{"formula": "IrBiF₆", "sg": "R3̄, #148", "xc": "r2SCAN", "ρ [g/cm³]": 9.12, "E_hull (compound itself excluded from the hull) [meV atom⁻¹]": 95, "cohesive energy Ec [eV per atom]": 3.81}
{"formula": "PtK₂I₂F₂", "sg": "Immm, #71", "xc": "r2SCAN", "ρ [g/cm³]": 4.54, "E_hull (compound itself excluded from the hull) [meV atom⁻¹]": 111, "cohesive energy Ec [eV per atom]": 3.32}
{"formula": "IrFe₂Ta", "sg": "F4̄3m, #216", "xc": "r2SCAN", "ρ [g/cm³]": 14.24, "cohesive energy Ec [eV per atom]": 6.36, "total density of states (TDOS) at EF [per eV per atom]": 0.513}
{"formula": "Pd₅Ti₃", "sg": "P4/mmm, #123", "xc": "r2SCAN", "ρ [g/cm³]": 9.13, "E_hull (compound itself excluded from the hull) [meV atom⁻¹]": -1, "cohesive energy Ec [eV per atom]": 4.95, "total density of states (TDOS) at EF [per eV per atom]": 0.57}